DFT results

Crystal  Symmetry  System  Method  Remark  Result
one C atom on a free-standing trigonal-prismatic (1H) WS2 monolayer with one missing S in each face at the closest possible spacing  -  as landed  r2SCAN+rVV10  -  highest harmonic vibrational frequency of the guest (sheet fixed) 767 cm^-1; 2nd highest guest harmonic frequency in the rigid-sheet approximation 766 cm^-1; 3rd highest guest harmonic frequency in the rigid-membrane approximation 505 cm^-1
rutile TiO2 with 2 Ti replaced by Sc and 1 oxygen vacancy in a supercell of 8 formula units  -  coherent (110) epitaxy on SnO2, most stable of the configurations tested, Cm, axes in the ideal rutile setting with a ≤ b  r2SCAN+rVV10  not checked against measurements; for one orientation of the dopants; the film keeps a shear from its dopants' order  a 4.604 angstrom; cell parameter along the b axis 4.653 angstrom; cell parameter along the c axis 3.203 angstrom
Sb2Te3  -  recoiling Sb atom, tetradymite structure, recoiling atom with 6 Te bonds, 140-atom supercell, 0 K, at the r2SCAN+rVV10 lattice, PKA moving along [-0.38 -0.62 1 0.15], 31° from the nearest bond, trajectory line 1.5 Å from the Te atom 2.6 Å ahead, single trajectory, PKA energy 7.57 eV  r2SCAN molecular dynamics  -  ΔE_pot at 8.04 fs (relative to the pristine crystal) 0.19 eV; ΔE_pot at 11.33 fs (relative to the pristine crystal) 0.39 eV; ΔE_pot at 18.08 fs (relative to the pristine crystal) 1.09 eV; ΔE_pot at 25.28 fs (relative to the pristine crystal) 2.17 eV; ΔE_pot at 38.17 fs (relative to the pristine crystal) 3.38 eV; ΔE_pot at 55.1 fs (relative to the pristine crystal) 2.52 eV
HfZrO4  Pc, No. 7  (W(Hf) + Sr(Hf)) complex, polar orthorhombic phase, Hf and Zr in alternate (001) planes, charge +1, spin 1/2, about C1 symmetry, nucleus: Zr with 7 O at 2.03 to 2.29 Å, 4.02 Å from the atom with the most spin  DD-PBE0 on HSE06 geometries  this charge is never the stable one  quadrupolar coupling constant of ⁹¹Zr 22.1 MHz; spin-up minus spin-down electron count in the atom's Voronoi cell 0.009 electrons